We ran r2SCAN on As2Co3Pd (#99) and found that its density is 9.11 g/cm^3, its energy above the convex hull of competing phases is 111 meV per atom, its cohesive energy of the solid is 4.10 eV per atom and its D(EF) is 0.43 per eV per atom.

When In3La2Li (#69) is calculated with r2SCAN, the density is 6.23 g/cm^3, the energy above the convex hull of competing phases is 14 meV per atom, the cohesive energy of the solid is 3.37 eV per atom and the D(EF) is 0.52 per eV per atom.

We ran r²SCAN+U+rVV10 on BiFe3O6 (#14) and found that its density is 6.90 g/cm^3 and its energy above the convex hull of competing phases is 43 meV per atom.

We ran r²SCAN+U on GaO6Ti3 (#31) and found that its density is 4.42 g/cm^3, its energy above the convex hull of competing phases is 35 meV per atom and its D(EF) is 0.08 per eV per atom.